First-principles data

V on W's site in amorphous Ta40W35Si25 (mean over sites) was studied in r2SCAN (remark: a learned potential made the glass), where its net Bader charge of V equals 0.63 e, its V_B(V) equals 11.3 Å^3, its magnetic moment on V equals 0 μB and its d_NN of V equals 2.41 angstrom.

Within r²SCAN on r²SCAN+rVV10 geometries, a V atom (in Cl2OV; bonded to O and 2 Cl, and to N of the surface) of the adsorbed product of the step N-H* + VOCl3 → N-VOCl2* + HCl on β-Si3N4(0001) slab terminated by 6.0 NH2 and 6.0 NH per square nanometer of surface (coverage 0.67 per nm²) (remark: the product may have lower forms; less sure, as electrons probably drifted into a level that the hole pulls down) is found to have a Q_Bader of V (final state, incl. core-hole charge) of 1.66 e and an increase in the adsorbate's Bader electron population with the core hole (an overestimate of the charge transfer) of 0.78.

Within r2SCAN, vacancy-assisted vanadium migration in Nb4N3 [I4/mmm, #139] (on Nb's site, paired with a vacancy of Nb) is found to have a net atomic charge of V from Bader analysis, lowest-energy state of 1.27 e, a V magnetic moment in the lowest-energy configuration of 1.68 μB, a relaxation volume in the lowest-energy state of -5.9 Å^3 and a shortest V-N distance in the lowest-energy state of 2.15 angstrom.

Within r2SCAN, an V atom inserted into amorphous Si3N4 (charge +1, mean over cells' lowest sites) (remark: a learned potential made the glass; the guest binds to a flaw of the glass in some cells) is found to have a net Bader charge of V of 1.40 e and a net magnetic moment (spin) of 2 μB.

Within r2SCAN, a substitutional vanadium impurity at the niobium site in NbAl3 [I4/mmm, #139] is found to have a V Bader charge of 0.10 e, a magnetic moment on the V atom of 0 μB, a defect relaxation volume of -4.8 Å^3 and a shortest V-Al interatomic distance of 2.67 angstrom.

A V atom (in C4H13N2OV; bonded to 2 N and O, and to O of the surface) of the adsorbed product of the step O-V(NMe2)3* + H2O → O-V(NMe2)2(OH)* + HNMe2 (earlier: V(NMe2)4 binds at O-H and loses NMe2 as HNMe2) on α-cristobalite SiO2(101) with 4.9 single silanols per nm² (coverage 0.61 per nm²) was studied in r²SCAN on r²SCAN+rVV10 geometries (remark: the product may have lower forms), where its Bader atomic charge q(V) in the electronic ground state equals 1.94 e and its V local magnetic moment (spin part, ground state) equals 1.08 μB.

Within r2SCAN, a vanadium interstitial in ZrSi2 [Cmcm, #63] is found to have a V Bader charge of 0.42 e, a magnetic moment on the V atom of 0 μB, a defect relaxation volume of 18.3 Å^3, a shortest V-Si interatomic distance of 2.28 angstrom and a shortest V-Zr interatomic distance of 2.84 angstrom.

Within r2SCAN, a substitutional vanadium impurity at the silicon site next to a substitutional boron impurity at the silicon site in 4H-SiC [P6_3mc, #186] (4H polytype, charge 0, on the Si site with 4 C at 1.89 to 1.90 Å and the Si site with 4 C at 1.88 to 1.89 Å, atom: V with 4 C at 1.90 to 1.96 Å, part of the defect) is found to have a ground-state q_Bader(V) of 1.63 e.